Compound, Method, Result
CH₃CH on the Al-terminated (110) surface of D0₂₃ ZrAl₃, rev-vdW-DF2, closest C(ads)–Al(surf) contact 2.00 angstrom; length of the longest C-H bond within the adsorbed species 1.11 angstrom; carbon–carbon bond length in the adsorbate 1.53 angstrom
C2H5 adsorbed on Al/Cu-terminated θ-CuAl2(101), rev-vdW-DF2, closest C(ads)–Al(surf) contact 2.01 angstrom; length of the longest C-H bond within the adsorbed species 1.11 angstrom; carbon–carbon bond length in the adsorbate 1.53 angstrom
CH on Al/Cu-terminated η2-CuAl(001) (axis setting b < c < a), rev-vdW-DF2, closest C(ads)–Al(surf) contact 1.95 angstrom; closest C(ads)–Cu(surf) contact 2.17 angstrom; d(C–H) in the adsorbate 1.10 angstrom
CH₃C(O)CHC(CH₂)O on the Al-terminated (100) surface of NiAl, rev-vdW-DF2, closest C(ads)–Al(surf) contact 2.09 angstrom; closest O(ads)–Al(surf) contact 1.90 angstrom; maximum C-C bond length within the adsorbate 1.52 angstrom; length of the longest C-O bond within the adsorbed species 1.52 angstrom
Ni(EtCp)2 adsorbed on Al-terminated Ni2Al3(10-11), rev-vdW-DF2, closest C(ads)–Al(surf) contact 2.07 angstrom; maximum C-C bond length within the adsorbate 1.55 angstrom; length of the longest Ni-C bond within the adsorbed species 2.16 angstrom